crystal & case & functional & remark & result \\
\hline
0.25 ML O(fcc)/Ir(111)-(2×2) & Cl atom (in Cl4Mo; bonded to Mo, and to Ir of the surface; Cl-Mo 2.81 Å, Cl-surface Ir 2.40 Å) of reacted MoCl5 (split into Cl4Mo (on Ir and O) and Cl (on Ir)), adsorbed at a surface density of 0.98 × 10¹⁴ per cm² & r²SCAN+rVV10 & other products may be lower & vertical distance above the highest heavy atom of the adsorbate-free surface 1.2 Å \\
hydroxylated α-cristobalite SiO$_2$(101) (single silanols, 4.9 OH/nm²) & C atom (in C10H10LaO3; bonded to H, 2 C and La; C-C 1.41 to 1.42 Å, C-La 2.83 Å; one of 5 alike) of the adsorbed product of the step O-La(C5H5)2* + O3 → O-La(C5H5)(C5H5O3)* (earlier: LaCp3 binds at O-H and loses Cp as CpH), adsorbed at a surface density of 0.61 × 10¹⁴ per cm² & r²SCAN+rVV10 & the product may have lower forms & interatomic distance between bonded C and H atoms 1.08 Å; vertical distance above the highest heavy atom of the adsorbate-free surface 2.2 Å \\
pristine tantalum (110) substrate & surface Ta atom (bonded to H and 10 Ta, and to 2 C of the adsorbate; 0.1 Å above the adsorbate-free surface's top heavy atom) beside reacted ZnEt2 (split into C2H5Zn (on Ta) and C2H5 (on Ta)), adsorbed at a surface density of 0.81 × 10¹⁴ per cm² & r²SCAN on r²SCAN+rVV10 geometries & other products may be lower & ground-state QTAIM charge of Ta 0.31 e; Bader charge of Ta with the core hole (hole charge included) -0.41 e \\
Cu substituting for Si at the coincidence interface of Si-terminated CoSi2(111) with Ru(0001) & one solute atom per 0.86 nm², matched at 7:13 surface cells, rotated by 5.2°, Ru strained by 2% and 2% & r²SCAN & this method missed its lab check; an idealized interface, with no sites tried inside the Ru; the conductor would break within itself first & Rice-Wang change in cleavage work per impurity atom (negative when embrittling), impurity left on the CoSi$_2$ side of the cleaved interface 0.24 eV; change in Griffith work of interfacial separation due to the solute, per unit area, solute on the CoSi$_2$ free surface after cleavage 0.04 J/m² \\